Calculated properties

Q: What does HSE06+D3(BJ) give for a complex of one oxygen vacancy and 2 hydrogen atoms near the interface of amorphous HfO2 on single-layer WS2 (1.1 Å into the amorphous HfO2 from interface 1) (remark: one site in one model)?
A: The net spin magnetic moment in charge state 0 is 0.00 μ_B.